Calculated properties

| Compound | Space group | Case | Method | Remark | Result |
|---|---|---|---|---|---|
| Y3InO | Pm-3m | - | HSE06 | - | DOS within ~0.2 eV of E_F 0.491 states/eV per atom |
| LaCd5 | P6/mmm | - | PBEsol | - | elastic stiffness c33 114.7 GPa; elastic stiffness c44 38.16 GPa; free-carrier plasma energy averaged over all directions 3.976 eV; free-carrier plasma energy in the ab plane 3.680 eV; c-axis Drude plasma frequency 4.510 eV; product of resistivity and electron mean free path, averaged over directions 18.72 10⁻¹⁶ Ω m² |
| AgCu2I4 | P-42m | - | PET-MAD-S 1.6 (machine-learned potential) | - | softest optical mode frequency at q = 0 (negative if unstable) 45.87 cm⁻¹ |
| Fe6ZnGe | P4/mmm | - | r2SCAN | - | heat of formation 0.0 eV/atom |
| Zr8Co2FeNi | P422 | - | PBEsol | - | B_0 122 GPa |
| Hf2RhAu3 | P4mm | uniaxial strain ∥ [110]: +1% | HISS | - | calculated band gap E_g 0.0 eV |
| ordered Ge0.25Si0.75 | R3m | +0.8% isotropic strain within the (0001) plane | Tersoff (force field) | - | strain energy 1.689 meV/atom; avg. in-plane stress (+ = tension) 1.624 GPa |
| BeSnPAs | I2_12_12_1 | - | r2SCAN | - | calculated band gap E_g 1.0 eV |
| W2SiP | P4mm | - | PBEsol | without LO-TO splitting | top zone-centre optical mode 380 cm⁻¹ |
| CuSn2 | C2/m | in the unit cell of AgSn2 | LDA | - | DOS within ~0.2 eV of E_F 0.405 states/eV per atom |
| Mg3Sc2Rh | P4/mmm | - | LAK | - | calculated band gap E_g 0.0 eV |
| TiPt2Se6 | P-3m1 | under 6 GPa | rVV10 | without LO-TO splitting | top zone-centre optical mode 288 cm⁻¹ |
| InAl2P2Sb | I-4m2 | - | PBEsol | - | heat of formation -0.3 eV/atom |
| ZrTiB4 | Immm | - | PBEsol+DMFT | - | maximum dynamically screened moment of a d shell in the paramagnetic state 0.061 μB; maximum short-time (τ = 0) d-shell moment 1.545 μB; quasiparticle mass renormalization 1.064 |
| Mg2Hf3GeO10 | Cm | - | MACE-MPA-0 (machine-learned potential) | - | B_0 131 GPa |
| ordered ZnS0.8Se0.2 | R3m | - | MACE-MPA-0 (machine-learned potential) | - | VRH shear modulus G 30.10 GPa; polycrystalline Young's modulus (Hill) 78.58 GPa; elastic stiffness c11 116.4 GPa; elastic stiffness c12 46.56 GPa; elastic stiffness c13 37.68 GPa; elastic stiffness c33 128.5 GPa |
| AgNi4Sn | F-43m | in the unit cell of AgCu4Sn | HSE06 | - | softest optical mode frequency at q = 0 (negative if unstable) 73.21 cm⁻¹ |
| Au3Hg2 | I4/mmm | - | LDA | doubtful: it includes the strain energy of another functional's geometry | heat of formation 0.1 eV/atom |
| NbHfS4 | P-6m2 | - | r2SCAN+D3(BJ) | - | cell volume per atom 21 Å³ per atom |
| MoGe | P2_13 | - | r2SCAN-L | - | cell volume per atom 16 Å³ per atom |
| PtSeBr2 | P2_1/m | - | rev-vdW-DF2 | without LO-TO splitting | top zone-centre optical mode 246 cm⁻¹ |
| LaScN2 | R3m | - | PBEsol | - | heat of formation -1.5 eV/atom |
| NbVW | Imma | - | HSE06 | - | cell volume per atom 16 Å³ per atom |
| Li4HgP2 | R-3m | - | PBEsol | - | calculated band gap E_g 0.5 eV |